With HSE06, we obtain for cesium lithium gold fluoride (CsLiAu$_{2}$F$_{8}$) (space group Imm2, No. 44) (remark: without LO-TO splitting) a highest phonon wavenumber at q = 0 (without LO–TO splitting) of 634 cm^-1.
Calculations on the Pd-In compound Pd$_{3}$In (space group Pm$\bar{3}$m, No. 221) (under uniaxial strain of -0.8% in the [110] direction) with SevenNet-0 (machine-learned potential) (remark: without LO-TO splitting) yield a highest phonon wavenumber at q = 0 (without LO–TO splitting) of 170 cm^-1.
Calculations on platinum palladium silicide (Pt$_{4}$Pd$_{3}$Si) (space group I4/mmm, No. 139) with r²SCAN (remark: without LO-TO splitting) yield a highest phonon wavenumber at q = 0 (without LO–TO splitting) of 250 cm^-1.
Calculations on the W-Pt-Pd compound W$_{2}$PtPd$_{3}$ (space group Pmm2, No. 25) with PBEsol (remark: without LO-TO splitting) yield a highest phonon wavenumber at q = 0 (without LO–TO splitting) of 224 cm^-1.
Calculations on the Mo-Cr compound MoCr$_{5}$ (space group C2/m, No. 12) with r²SCAN (remark: without LO-TO splitting) yield a highest phonon wavenumber at q = 0 (without LO–TO splitting) of 359 cm^-1.
Calculations on tungsten aluminum sulfide (WAlS$_{4}$) (space group Cmmm, No. 65) (under +1.8% shear between [100] and [001]) with optB88-vdW (remark: without LO-TO splitting) yield a highest phonon wavenumber at q = 0 (without LO–TO splitting) of 431 cm^-1.
Calculations on barium iridium nickel oxide (Ba$_{2}$IrNiO$_{6}$) (space group Fm$\bar{3}$m, No. 225) (+1% equibiaxial strain in (001)) with HSE06 (remark: without LO-TO splitting) yield a highest phonon wavenumber at q = 0 (without LO–TO splitting) of 755 cm^-1.
Calculations on CsRbNa2S2 (space group P4mm) with vdW-DF2 (remark: without LO-TO splitting) yield a highest phonon wavenumber at q = 0 (without LO–TO splitting) of 211 cm^-1.
With MACE-MPA-0 (machine-learned potential), we obtain for MgSnTeO6 (space group P312) (remark: without LO-TO splitting) a highest phonon wavenumber at q = 0 (without LO–TO splitting) of 631 cm^-1.
Calculations on MgBeGe$_{2}$P$_{4}$ (space group I$\bar{4}$, No. 82) (-1.2% equibiaxial strain in (001)) with PBEsol (remark: without LO-TO splitting) yield a highest phonon wavenumber at q = 0 (without LO–TO splitting) of 549 cm^-1.
Calculations on the Zr-V-Ga compound ZrVGa (space group I4/mmm, No. 139) (at the lattice parameters of ZrVSn) with PBEsol (remark: without LO-TO splitting) yield a highest phonon wavenumber at q = 0 (without LO–TO splitting) of 213 cm^-1.
Calculations on potassium yttrium sulfide (KYS$_{2}$) (space group R$\bar{3}$m, No. 166) with PET-OMAD-S (machine-learned potential) (remark: without LO-TO splitting) yield a highest phonon wavenumber at q = 0 (without LO–TO splitting) of 266 cm^-1.
Calculations on Ag$_{2}$TeI$_{4}$ (space group I4/m, No. 87) (+1.6% equibiaxial strain in (100)) with HSE06 (remark: without LO-TO splitting) yield a highest phonon wavenumber at q = 0 (without LO–TO splitting) of 130 cm^-1.
Calculations on the Co-Ni compound CoNi$_{5}$ (space group Cmmm, No. 65) (at the lattice parameters of CoCu$_{5}$) with r²SCAN (remark: without LO-TO splitting) yield a highest phonon wavenumber at q = 0 (without LO–TO splitting) of 242 cm^-1.
With PBEsol, we obtain for hafnium zirconium nitride (Hf$_{2}$ZrN) (space group Cmmm, No. 65) (under uniaxial strain of +1.2% in the [010] direction) (remark: without LO-TO splitting) a highest phonon wavenumber at q = 0 (without LO–TO splitting) of 630 cm^-1.
Calculations on ruthenium palladium nickel silicide (RuPdNi$_{2}$Si$_{2}$) (space group P4mm, No. 99) with PBEsol (remark: without LO-TO splitting) yield a highest phonon wavenumber at q = 0 (without LO–TO splitting) of 425 cm^-1.
Calculations on beryllium zinc telluride (BeZn$_{3}$Te$_{4}$) (space group P$\bar{4}$3m, No. 215) (-0.75% equibiaxial strain in (111)) with r²SCAN (remark: without LO-TO splitting) yield a highest phonon wavenumber at q = 0 (without LO–TO splitting) of 421 cm^-1.
Calculations on AuGeAs$_{2}$ (space group C2/m, No. 12) ((100) plane strained biaxially by +3%, remaining dimensions unchanged) with r²SCAN (remark: without LO-TO splitting) yield a highest phonon wavenumber at q = 0 (without LO–TO splitting) of 248 cm^-1.
With PBEsol, we obtain for the Au-In-Sn compound AuInSn (space group F$\bar{4}$3m, No. 216) (remark: without LO-TO splitting) a highest phonon wavenumber at q = 0 (without LO–TO splitting) of 115 cm^-1.
Calculations on Zr$_{2}$SiAsTe$_{2}$ (space group P$\bar{4}$m2, No. 115) (+0.75% equibiaxial strain in (001)) with r2SCAN+D3(BJ) (remark: without LO-TO splitting) yield a highest phonon wavenumber at q = 0 (without LO–TO splitting) of 344 cm^-1.
Calculations on TaNi2Cu (space group P4/mmm) with MACE-MPA-0 (machine-learned potential) (remark: without LO-TO splitting) yield a highest phonon wavenumber at q = 0 (without LO–TO splitting) of 213 cm^-1.
Calculations on Cd4HgZnS6 (space group P3m1) (on the lattice of Cd4HgZnSe6) with r²SCAN (remark: without LO-TO splitting) yield a highest phonon wavenumber at q = 0 (without LO–TO splitting) of 275 cm^-1.
Calculations on the Mn-Al compound MnAl$_{3}$ (space group Pm$\bar{3}$m, No. 221) (pressurized to 12 GPa) with r²SCAN (remark: without LO-TO splitting) yield a highest phonon wavenumber at q = 0 (without LO–TO splitting) of 440 cm^-1.
With SOGGA, we obtain for cadmium mercury zinc sulfide (CdHgZn$_{2}$S$_{4}$) (space group P$\bar{4}$2m, No. 111) (remark: without LO-TO splitting) a highest phonon wavenumber at q = 0 (without LO–TO splitting) of 306 cm^-1.